First-principles data

Crystal & Symmetry & System & Method & Remark & Theoretical band gap E$_{g}$ [eV] \\
\hline
Mg$_{5}$Hf$_{3}$(110) surface & No. 123 & 11.0 Å slab & PBEsol & - & 0.0 \\
CoAgAl2 & I-4m2 & (100) surface, 9.1 Å film & r²SCAN+rVV10 & - & 0.0 \\
YbNi$_{2}$Si$_{2}$(100) surface & No. 139 & 7.8 Å slab & r2SCAN & - & 0.0 \\
Cs$_{2}$PoI$_{6}$ & No. 225 & - & HSE06 & - & 2.5 \\
K$_{4}$AgCl$_{5}$(100) surface & No. 79 & 19.1 Å slab & PBEsol+D3 & - & 3.1 \\
Ru$_{3}$Ni(11$\bar{2}$0) surface & No. 187 & 6.7 Å slab & optB86b-vdW & - & 0.0 \\
SnGeBi$_{2}$Se$_{5}$ & No. 8 & - & r2SCAN & - & 0.3 \\
CrMoCN(11$\bar{2}$0) surface & No. 164 & 4.1 Å slab & HSE06 & - & 0.0 \\
Sr3Mg3CdLa & I4mm & - & OFR2 & - & 0.0 \\
PbAl$_{2}$TiO$_{6}$ & No. 15 & - & PBEsol & - & 3.5 \\
ScSbSeTe$_{2}$ & No. 12 & - & rVV10 & - & 0.7 \\
In$_{4}$AlN$_{2}$As$_{3}$(11$\bar{2}$0) surface & No. 160 & 7.8 Å slab & r2SCAN & - & 0.7 \\
ZrSeH$_{2}$ & No. 160 & - & evGW0@r²SCAN & - & 1.2 \\
CdTiTeO$_{6}$(11$\bar{2}$0) surface & No. 149 & 5.2 Å slab & HSEsol & - & 3.6 \\
WO$_{2}$(110) surface & No. 225 & 6.9 Å slab & HSE06 & - & 0.0 \\
LiN$_{3}$(11$\bar{2}$0) surface & No. 166 & 6.5 Å slab & sX-LDA & - & 4.9 \\
Sr2CuO2F2 & Fmmm & - & PBEsol+DMFT & doubtful: the run may have ended in a false, metastable or unconverged electronic or spin state & 0.0 \\
Sr$_{2}$Cu$_{2}$In$_{2}$Se$_{3}$S$_{3}$ & No. 8 & - & MVS & - & 1.1 \\
Rb2KNaCu2As2 & Pm & - & HSE06 & - & 1.6 \\
SrMg2InSn & I4mm & - & BEEF-vdW & - & 0.0 \\
CaPtAuAl$_{2}$(100) surface & No. 129 & 6.4 Å slab & HISS+SOC & - & 0.0 \\
Sc$_{8}$P$_{2}$As$_{2}$BiSb$_{3}$ & No. 12 & - & r2SCAN & - & 0.0 \\
Ag$_{2}$Zn$_{3}$Ga$_{2}$(001) surface & No. 12 & 13.0 Å slab & PBEsol & - & 0.0 \\
Cs$_{5}$CuAs$_{2}$(10$\bar{1}$0) surface & No. 166 & 7.1 Å slab & HSE12s & - & 0.0 \\